Calculated properties

Task: estimate the r2SCAN result for the interstitially F-doped (111) twin boundary in MnP-type NiSi (solute concentration per unit boundary area: 0.88 nm⁻²).
Answer: closest F-Si approach 1.82 Å, q_Bader(F solute) -0.99 e and normal expansion relative to the clean grain boundary 0.06 Å